According to AM05, ordered Ba2InAl0.5Ga0.5O5 [Imm2, No. 44] (remark: doubtful: it includes the strain energy of another functional's geometry) has a mixing energy relative to Ba2InGaO5 and Ba2InAlO5 in the Ima2 structure of -0.272 meV atom⁻¹.